Relaxed structures from a DFT study of these cases:
- the reaction In* + F* + Hdmae(g) → In(dmae)* + HF(g) (dmae = 2-dimethylaminoethoxide) at a top In atom (originally bonded to 6 F) on InF3(01-12)
- the reaction In(dmae)* + 2 F* → In vacancy + InF2(dmae)(g) (dmae = 2-dimethylaminoethoxide) at a top In atom (originally bonded to 6 F) on InF3(01-12)
- the reaction In* + 3 F* → In vacancy + InF3(g) at a top In atom (originally bonded to 6 F) on InF3(01-12)
- the reaction In* + 3 F* + Hdmae(g) → In vacancy + InF2(dmae)(g) + HF(g) (dmae = 2-dimethylaminoethoxide) at a top In atom (originally bonded to 6 F) on InF3(01-12)
- the vacancy left by removing a top In atom (originally bonded to 6 F) and 3 F on InF3(01-12)
- the etch reaction InF3(s) + Hdmae(g) → InF2(dmae)(g) + HF(g) (dmae = 2-dimethylaminoethoxide) of bulk InF3 (R-3c)
- a top In atom (originally bonded to 6 F) carrying 1 dmae (the surface has 1 F fewer; dmae = 2-dimethylaminoethoxide) on InF3(01-12)

They can include metastable forms and reference structures, such as a clean host or a free molecule. Learned potentials proposed many of the starting structures, and made any amorphous part.

A slab (C4F71H10In24NO), relaxed in r2SCAN+rVV10 with the first 24 atoms held:
111
Lattice="11.4597 0 0 5.7299 10.2496 0 0 0 30" pbc="T T F"
F 4.925 1.24 6.003
F 10.655 1.24 6.003
F 7.801 6.435 6
F 13.531 6.436 6
F 10.554 8.828 6.565
F 16.284 8.828 6.565
F 7.689 9.105 6.56
F 13.419 9.105 6.56
F 5.389 3.709 6.727
F 11.118 3.709 6.727
F 2.524 3.971 6.723
F 8.254 3.971 6.723
In 0.406 0.037 7.272
In 6.136 0.037 7.272
F 1.966 1.437 7.312
F 7.696 1.437 7.312
In 3.796 2.465 7.317
In 9.526 2.465 7.317
In 6.662 5.218 7.319
In 12.392 5.218 7.319
F 4.825 6.239 7.313
F 10.555 6.239 7.314
In 9 7.645 7.278
In 14.73 7.645 7.277
F 4.724 0.99 8.479
F 10.486 1.028 8.495
F 7.559 6.72 8.462
F 13.28 6.723 8.46
F 9.619 8.362 9.136
F 15.354 8.378 9.123
F 6.762 9.595 9.144
F 12.478 9.57 9.126
F 3.721 3.338 9.2
F 9.432 3.367 9.179
F 6.598 4.322 9.194
F 12.362 4.283 9.174
F 5.844 6.784 10.53
F 11.583 6.765 10.524
F 2.991 0.879 10.579
F 8.721 0.869 10.573
F 8.76 5.935 10.649
F 14.528 5.907 10.586
F 5.959 1.762 10.686
F 11.679 1.746 10.783
In 4.094 2.547 11.102
In 9.802 2.568 11.065
In 6.917 5.112 11.111
In 12.682 5.092 11.074
In 9.81 7.648 11.102
In 15.512 7.652 11.087
In 6.955 10.224 11.143
In 12.659 10.233 11.103
F 10.809 4.318 11.514
F 13.654 8.462 11.484
F 5.085 4.285 11.607
F 7.997 8.501 11.608
F 16.61 9.334 11.587
F 10.849 9.369 11.606
F 2.326 3.445 11.688
F 8.03 3.462 11.651
F 4.274 1.74 13.032
F 9.857 1.879 13.03
F 7.175 5.896 13.035
F 13.04 5.868 12.974
F 4.402 6.827 12.983
F 10.147 6.932 13.03
F 1.511 0.563 13.129
F 7.115 0.663 13.064
F 11.983 3.463 13.643
F 14.934 9.22 13.695
F 6.363 3.44 13.77
F 9.134 9.162 14.343
F 12.168 8.547 14.594
F 3.488 3.993 14.678
In 10.481 2.661 14.844
In 13.071 4.836 14.781
In 4.91 2.436 14.88
In 7.142 5.025 14.916
In 4.309 7.695 14.858
F 6.159 8.659 14.876
In 13.484 10.129 14.887
F 9.023 4.095 14.954
In 10.304 7.57 14.997
In 7.562 10.235 15.113
F 11.359 5.838 15.343
F 11.484 0.977 15.367
F 14.205 6.432 15.484
F 8.42 6.571 15.477
F 8.872 1.495 15.586
F 5.55 6.205 15.593
F 6.12 0.91 15.652
O 3.264 1.464 15.794
F 12.019 3.504 16.132
F 6.057 3.695 16.208
F 14.73 8.974 16.194
F 10.369 8.251 16.853
C 3.18 1.661 17.213
H 2.383 2.382 17.424
H 6.568 8.01 17.353
H 8.347 8.017 17.433
N 7.447 9.926 17.395
H 4.121 2.074 17.592
H 16.808 10.113 17.555
H 11.962 1.382 17.746
H 9.513 9.913 17.695
C 7.439 8.497 17.786
C 2.948 0.334 17.906
C 0.514 0.319 17.973
H 7.391 8.425 18.879
H 2.861 0.478 18.99
H 0.529 0.175 19.058

A slab (C4F71H10In24NO), relaxed in r2SCAN+rVV10 with the first 24 atoms held:
111
Lattice="11.4597 0 0 5.7299 10.2496 0 0 0 30" pbc="T T F"
F 4.925 1.24 6.003
F 10.655 1.24 6.003
F 7.801 6.435 6
F 13.531 6.436 6
F 10.554 8.828 6.565
F 16.284 8.828 6.565
F 7.689 9.105 6.56
F 13.419 9.105 6.56
F 5.389 3.709 6.727
F 11.118 3.709 6.727
F 2.524 3.971 6.723
F 8.254 3.971 6.723
In 0.406 0.037 7.272
In 6.136 0.037 7.272
F 1.966 1.437 7.312
F 7.696 1.437 7.312
In 3.796 2.465 7.317
In 9.526 2.465 7.317
In 6.662 5.218 7.319
In 12.392 5.218 7.319
F 4.825 6.239 7.313
F 10.555 6.239 7.314
In 9 7.645 7.278
In 14.73 7.645 7.277
F 4.713 0.967 8.471
F 10.458 0.991 8.479
F 7.568 6.71 8.468
F 13.303 6.706 8.468
F 9.617 8.395 9.116
F 15.359 8.374 9.121
F 6.783 9.571 9.11
F 12.501 9.571 9.117
F 3.736 3.276 9.246
F 9.431 3.337 9.202
F 6.607 4.304 9.191
F 12.349 4.294 9.178
F 5.817 6.729 10.514
F 11.546 6.755 10.464
F 8.73 0.877 10.578
F 8.788 5.903 10.631
F 14.526 5.883 10.622
F 3.027 0.856 10.699
F 5.911 1.742 10.736
F 11.672 1.762 10.689
In 9.805 2.566 11.111
In 6.942 5.094 11.1
In 12.655 5.117 11.078
In 15.509 7.641 11.079
In 9.783 7.661 11.066
In 6.927 10.234 11.077
In 12.674 10.236 11.088
In 4.078 2.564 11.213
F 7.914 8.452 11.473
F 13.653 8.458 11.48
F 10.814 4.305 11.568
F 10.886 9.339 11.582
F 16.593 9.336 11.552
F 8.011 3.422 11.711
F 2.292 3.47 11.685
F 5.151 4.251 11.713
F 1.312 0.645 13.047
F 7.146 0.702 13.038
F 9.995 1.79 13.042
F 7.242 5.869 13.009
F 12.948 5.987 12.966
F 4.391 6.89 12.993
F 10.223 6.94 12.97
F 4.194 1.921 13.234
F 12.093 3.526 13.706
F 9.155 9.318 13.662
F 14.914 9.265 13.712
F 6.188 3.57 14.288
F 9.306 4.199 14.48
In 12.884 5.096 14.832
In 10.186 7.896 14.809
F 12.052 8.809 14.792
In 7.791 0.046 14.891
In 10.603 2.632 14.853
F 3.25 4.125 14.87
In 7.428 5.115 14.932
In 4.349 7.757 14.873
F 6.223 8.709 14.896
In 7.685 10.172 14.873
In 4.649 2.569 15.191
F 8.527 6.792 15.337
F 5.604 6.206 15.442
F 11.354 6.337 15.517
F 14.171 6.599 15.505
F 11.703 1.022 15.557
F 6.132 1.096 15.649
F 8.94 1.615 15.604
O 2.968 1.459 15.832
F 11.827 3.803 16.176
F 9.113 9.096 16.167
F 14.747 9.091 16.177
F 7.497 4.287 16.729
H 4.03 5.188 17.126
C 2.781 1.436 17.25
N 4.545 3.167 17.435
H 2.485 3.534 17.421
H 1.724 1.266 17.473
H 5.728 4.9 17.579
H 3.366 0.622 17.685
C 3.166 2.778 17.814
C 4.699 4.605 17.754
H 6.535 2.71 17.909
H 5.421 1.332 18.034
C 5.54 2.397 18.218
H 4.44 4.759 18.808
H 3.08 2.772 18.908
H 5.394 2.604 19.284

A slab (C4F71H10In24NO), relaxed in r2SCAN+rVV10 with the first 24 atoms held:
111
Lattice="11.4597 0 0 5.7299 10.2496 0 0 0 30" pbc="T T F"
F 4.925 1.24 6.003
F 10.655 1.24 6.003
F 7.801 6.435 6
F 13.531 6.436 6
F 10.554 8.828 6.565
F 16.284 8.828 6.565
F 7.689 9.105 6.56
F 13.419 9.105 6.56
F 5.389 3.709 6.727
F 11.118 3.709 6.727
F 2.524 3.971 6.723
F 8.254 3.971 6.723
In 0.406 0.037 7.272
In 6.136 0.037 7.272
F 1.966 1.437 7.312
F 7.696 1.437 7.312
In 3.796 2.465 7.317
In 9.526 2.465 7.317
In 6.662 5.218 7.319
In 12.392 5.218 7.319
F 4.825 6.239 7.313
F 10.555 6.239 7.314
In 9 7.645 7.278
In 14.73 7.645 7.277
F 4.709 0.978 8.474
F 10.487 1.045 8.501
F 7.561 6.716 8.462
F 13.285 6.722 8.463
F 9.478 3.446 9.136
F 15.378 8.369 9.115
F 12.465 9.539 9.11
F 3.718 3.337 9.199
F 6.627 4.305 9.188
F 12.344 4.318 9.205
F 9.626 8.332 9.151
F 6.768 9.613 9.15
F 8.7 0.885 10.459
F 5.868 6.757 10.525
F 3.017 0.853 10.62
F 5.983 1.761 10.633
F 8.803 5.917 10.644
F 14.533 5.886 10.611
F 11.586 6.722 10.607
F 11.741 1.751 10.702
In 9.847 2.537 10.949
In 4.12 2.542 11.091
In 6.959 5.089 11.106
In 12.702 5.06 11.14
In 9.815 7.644 11.131
In 15.535 7.633 11.075
In 12.67 10.229 11.073
In 6.966 10.229 11.169
F 13.678 8.462 11.443
F 8.107 3.44 11.614
F 5.124 4.273 11.598
F 8.007 8.515 11.642
F 16.611 9.341 11.557
F 10.867 9.362 11.599
F 2.332 3.388 11.704
F 10.874 4.199 11.651
F 9.952 1.662 12.846
F 7.133 0.661 13.022
F 4.38 1.715 12.985
F 13.087 5.79 13.047
F 7.243 5.918 13.006
F 4.465 6.866 12.974
F 10.083 6.952 13.076
F 1.379 0.601 13.188
F 6.503 3.433 13.711
F 14.897 9.224 13.668
F 12.052 3.419 13.946
F 3.716 4.12 14.428
F 12.128 8.471 14.478
F 9.031 9.117 14.539
In 10.377 2.489 14.643
In 4.978 2.517 14.807
F 9.094 4.06 14.791
In 4.346 7.754 14.842
In 13.253 4.864 14.921
In 7.207 5.03 14.875
F 6.076 8.858 14.925
In 13.38 10.05 14.853
In 10.314 7.51 15.064
In 1.801 0.119 15.19
F 8.742 1.474 15.446
F 11.398 5.764 15.37
F 3.282 1.57 15.534
F 5.665 6.293 15.523
F 14.286 6.56 15.517
F 6.026 0.886 15.571
F 8.494 6.477 15.583
O 11.611 1.353 15.815
F 6.133 3.721 16.154
F 14.717 9.059 16.171
F 13.186 3.836 16.608
F 10.531 8.309 16.859
H 6.905 7.879 17.134
C 11.451 1.427 17.24
N 7.445 9.901 17.424
H 10.403 1.624 17.482
H 5.379 9.587 17.48
H 12.07 2.246 17.613
H 8.614 8.156 17.556
C 7.589 8.462 17.747
C 0.359 0.088 17.833
H 3.736 0.062 17.816
H 2.663 1.478 17.94
C 2.761 0.414 18.149
H 7.353 8.311 18.806
H 0.307 0.128 18.928
H 2.653 0.234 19.223

A slab (C4F71H10In24NO), relaxed in r2SCAN+rVV10 with the first 24 atoms held:
111
Lattice="11.4597 0 0 5.7299 10.2496 0 0 0 30" pbc="T T F"
F 4.925 1.24 6.003
F 10.655 1.24 6.003
F 7.801 6.435 6
F 13.531 6.436 6
F 10.554 8.828 6.565
F 16.284 8.828 6.565
F 7.689 9.105 6.56
F 13.419 9.105 6.56
F 5.389 3.709 6.727
F 11.118 3.709 6.727
F 2.524 3.971 6.723
F 8.254 3.971 6.723
In 0.406 0.037 7.272
In 6.136 0.037 7.272
F 1.966 1.437 7.312
F 7.696 1.437 7.312
In 3.796 2.465 7.317
In 9.526 2.465 7.317
In 6.662 5.218 7.319
In 12.392 5.218 7.319
F 4.825 6.239 7.313
F 10.555 6.239 7.314
In 9 7.645 7.278
In 14.73 7.645 7.277
F 4.721 0.987 8.48
F 10.472 1.021 8.491
F 7.555 6.726 8.462
F 13.292 6.716 8.462
F 9.652 8.373 9.112
F 15.353 8.377 9.122
F 12.477 9.55 9.118
F 3.71 3.325 9.206
F 9.428 3.343 9.192
F 6.611 4.298 9.182
F 12.361 4.287 9.18
F 6.761 9.651 9.166
F 5.821 6.73 10.506
F 11.58 6.74 10.495
F 8.722 0.841 10.582
F 8.788 5.878 10.594
F 14.513 5.889 10.606
F 3.016 0.84 10.662
F 5.951 1.735 10.685
F 11.688 1.724 10.802
In 4.093 2.545 11.105
In 9.808 2.533 11.075
In 6.94 5.092 11.093
In 12.669 5.08 11.095
In 9.796 7.618 11.056
In 15.513 7.632 11.074
In 12.653 10.207 11.087
In 6.961 10.207 11.212
F 7.926 8.392 11.429
F 10.811 4.282 11.529
F 13.653 8.442 11.485
F 5.102 4.276 11.593
F 10.871 9.301 11.625
F 16.603 9.306 11.595
F 2.326 3.441 11.701
F 8.039 3.435 11.666
F 10.192 6.782 12.938
F 7.133 0.683 13.034
F 4.301 1.785 13.049
F 7.242 5.894 13.012
F 13.01 5.897 13.001
F 4.394 6.815 12.98
F 9.906 1.833 13.05
F 1.423 0.505 13.215
F 6.347 3.47 13.748
F 11.992 3.524 13.684
F 14.919 9.216 13.687
F 8.965 9.049 13.773
F 12.055 8.662 14.619
F 3.37 3.972 14.812
In 12.975 4.942 14.846
In 4.306 7.694 14.845
In 10.174 7.686 14.786
In 4.887 2.519 14.891
In 10.568 2.577 14.863
F 9.043 3.995 14.93
In 7.195 5.001 14.885
F 6.125 8.685 14.898
In 13.479 10.165 14.854
In 7.735 10.04 15.19
F 11.826 1.119 15.536
F 5.587 6.204 15.529
F 11.384 6.168 15.48
F 14.219 6.446 15.521
F 8.464 6.518 15.496
F 6.154 1.015 15.621
F 3.285 1.436 15.638
F 9.02 1.38 15.632
F 6.076 3.728 16.201
F 11.853 3.716 16.18
F 14.628 8.939 16.165
O 9.465 9.005 16.216
H 10.857 0.002 17.283
H 5.51 8.524 17.379
N 7.176 9.793 17.515
H 7.55 7.752 17.622
C 9.421 8.773 17.602
H 1.201 1.612 17.779
C 5.753 9.51 17.768
H 9.93 7.84 17.87
H 2.852 1.04 18.015
C 7.975 8.667 18.04
H 9.938 9.59 18.122
C 1.806 0.806 18.19
H 5.56 9.511 18.848
H 7.897 8.627 19.135
H 1.624 0.718 19.268
